Ru2Rh5Pt2 (space group P-1) was studied in r²SCAN, where its perceptual lightness L* equals 92, its a* equals 0.00, its CIELAB b* equals 2 and its CIELAB chroma equals 2.